First-principles data

r²SCAN+rVV10 gives TlF₃ [Pnma, #62] a density of 8.89 g/cm³ and a cohesive energy of 3.32 eV/atom. When it is measured, the density is 8.7 g/cm³ (293 K).
r²SCAN gives KWBr₆ [Cm, #8] a density of 4.14 g/cm³, an energy above competing phases of 17 meV/atom and a cohesive energy of 3.03 eV/atom.
r²SCAN predicts that La₂MgRh₄Ge₃ [P4̄m2, #115] has a density of 8.21 g/cm³, an energy above competing phases of 2 meV/atom, a cohesive energy of 5.19 eV/atom and a states at Fermi level of 0.68 per eV per atom.
r²SCAN predicts that Ni32B23As [Pm] (no spin) has a density of 7.78 g/cm³, a cohesive energy of 5.52 eV/atom and a states at Fermi level of 0.396 per eV per atom.
r²SCAN gives MgAlSi [Pnma, #62] a density of 2.52 g/cm³, an energy above competing phases of 77 meV/atom, a cohesive energy of 3.35 eV/atom and a states at Fermi level of 0.24 per eV per atom.
r²SCAN predicts that Cu2MnGeTe4 [I-42m] has a density of 5.70 g/cm³, an energy above competing phases of 22 meV/atom and a cohesive energy of 3.22 eV/atom.
r²SCAN+rVV10 predicts that Ni₂SbTe₂ [P6₃/mmc, #194] has a density of 7.88 g/cm³, an energy above competing phases of -29 meV/atom, a cohesive energy of 3.78 eV/atom and a states at Fermi level of 0.43 per eV per atom.
r²SCAN gives ErFe₈Al₄ [I4/mmm, #139] a density of 6.64 g/cm³, an energy above competing phases of 70 meV/atom and a states at Fermi level of 0.59 per eV per atom.
r²SCAN+U predicts that clinopyroxene CaNiGe₂O₆ has a density of 4.79 g/cm³ and an energy above competing phases of 6 meV/atom.
r²SCAN+rVV10 gives NiCrTe₄ [P2/m, #10] a density of 7.00 g/cm³, an energy above competing phases of 23 meV/atom, a cohesive energy of 3.40 eV/atom and a states at Fermi level of 0.34 per eV per atom.
r²SCAN gives ZrNb2C2 [Immm] a density of 7.06 g/cm³, an energy above competing phases of 12 meV/atom, a cohesive energy of 7.49 eV/atom and a states at Fermi level of 0.28 per eV per atom.
r²SCAN gives Ti₄TaN₄ [I4/m, #87] a density of 7.44 g/cm³, a cohesive energy of 6.79 eV/atom and a states at Fermi level of 0.40 per eV per atom.
r²SCAN predicts that Zr₃PtN [Cmcm, #63] has a density of 9.36 g/cm³, an energy above competing phases of -24 meV/atom, a cohesive energy of 6.87 eV/atom and a states at Fermi level of 0.48 per eV per atom.
r²SCAN+rVV10 predicts that CdZn2Se3 [Cc] has a density of 5.47 g/cm³, an energy above competing phases of 6 meV/atom and a cohesive energy of 2.91 eV/atom.
r²SCAN+rVV10 gives NaPb3Te4 [Cmmm] a density of 7.30 g/cm³, an energy above competing phases of 48 meV/atom, a cohesive energy of 3.09 eV/atom and a states at Fermi level of 0.73 per eV per atom.
r²SCAN+rVV10 predicts that BaAu₂SnS₄ [C222₁, #20] has a density of 6.39 g/cm³, an energy above competing phases of -14 meV/atom and a cohesive energy of 4.07 eV/atom. When it is measured, the density is 6.34 g/cm³ (orthorhombic, calculated from lattice parameters).
r²SCAN predicts that LiAlSi [F4̄3m, #216] has a density of 1.99 g/cm³, an energy above competing phases of -102 meV/atom and a cohesive energy of 3.53 eV/atom.
r²SCAN gives Ti₃₀Ta₆C₃₀O [P2/m, #10] (nonmagnetic calculation) a density of 6.49 g/cm³, a cohesive energy of 7.26 eV/atom and a states at Fermi level of 0.341 per eV per atom.
r²SCAN predicts that Y₂Ir₂Cu [Immm, #71] has a density of 10.66 g/cm³, an energy above competing phases of -9 meV/atom, a cohesive energy of 5.99 eV/atom and a states at Fermi level of 0.56 per eV per atom.
r²SCAN gives LaAu₅Zn [I4̄m2, #119] a density of 14.40 g/cm³, an energy above competing phases of 3 meV/atom, a cohesive energy of 3.73 eV/atom and a states at Fermi level of 0.36 per eV per atom.
r²SCAN gives La₅ScIn₆ [Immm, #71] a density of 6.73 g/cm³, an energy above competing phases of 36 meV/atom, a cohesive energy of 3.78 eV/atom and a states at Fermi level of 0.49 per eV per atom.
r²SCAN predicts that Be₃₅RhO₃₆ [P3m1, #156] has a density of 3.25 g/cm³, an energy above competing phases of 66 meV/atom and a cohesive energy of 6.19 eV/atom.
r²SCAN+rVV10 gives NaLuS₂ [R3̄m, #166] a density of 5.12 g/cm³, an energy above competing phases of -182 meV/atom and a cohesive energy of 5.09 eV/atom.
r²SCAN predicts that Sr₂P₂S₆ [P2₁/c, #14] has a density of 2.95 g/cm³, an energy above competing phases of -62 meV/atom and a cohesive energy of 4.12 eV/atom.